DFT results

We ran DFT-r2SCAN on ZrTiNbN₃ [P3m1] (remark: without LO-TO splitting) and found that its highest-frequency Γ mode without LO–TO splitting is 557 cm^-1.
When CdSn2Se2Te [P3m1] (-3% biaxial strain in the (0001) plane) is calculated with PET-MAD-S 1.6 (machine-learned potential) (remark: without LO-TO splitting), the highest-frequency Γ mode without LO–TO splitting is 162 cm^-1.